First-principles data

compound & space group & method & remark & net spin moment [μB/atom] \\
\hline
Cl$_2$MoO$_4$Tc & No. 11 & r2SCAN+rVV10 & - & 0.00 \\
Bi$_2$Fe$_2$O$_9$Sr$_3$ & No. 39 & r2SCAN+U & - & 0.00 \\
BeMnZr & No. 63 & DFT-r2SCAN & - & 0.00 \\
CdCu$_2$I$_4$ & No. 121 & r2SCAN+rVV10 & - & 0.00 \\
TiFe5 & F-43m & DFT-PBE & - & 1.67 \\
AuRhTeBr2 & P21/m & r2SCAN+rVV10 & - & 0.00 \\
AuLi$_2$NiO$_4$ & No. 139 & r2SCAN+U & - & 0.00 \\
Cr$_4$K$_3$S$_8$ & No. 160 & DFT-r2SCAN & the magnetic order is undecided & 0.73 \\
F$_8$Mn$_3$V & No. 3 & r2SCAN+U & - & 0.17 \\
H$_6$NPSe$_2$ & No. 67 & r2SCAN+D4 & - & 0.00 \\
F$_3$PdTl & No. 221 & DFT-HSE06 & - & 0.00 \\
Mn$_2$O$_7$Sr$_4$ & No. 12 & DFT-r2SCAN & - & 0.00 \\